Calculations on O at a vacancy of Ni near Ni on Al's site in Ni2Al3 (P-3m1) (replacing one 2d Al atom) with DFT-r2SCAN (remark: another form has nearly the same energy) yield a displacement of the O atom from the nearest ideal Ni lattice site of 1.15 Å.